Computed values

Formula & Space group & System & Functional & Result & lab value \\
\hline
ordered Ge₀.₂₅Si₀.₇₅ & P4̄m2 & (100)-plane biaxial strain: +3.6% & GGA-PBE & cell volume per atom 22.5 A^3/atom & - \\
ScCuS2 & P3m1 & - & GGA-PBEsol & cell length a 3.702 Å; lattice parameter c 5.917 Å; volumetric mass density 4.081 g/cm^3; mean nearest-neighbour distance 2.324 Å & a = 3.733, c = 6.098 Å (trigonal, single crystal) \\